Calculated properties

compound & space group & system & method & remark & specific surface energy [J/m²] \\
\hline
AlB$_{2}$P$_{2}$As(100) surface & C2 & 10.3 Å thick layer & vdW-DF3-opt1 & doubtful: it includes the strain energy of another functional's geometry & 1.4 \\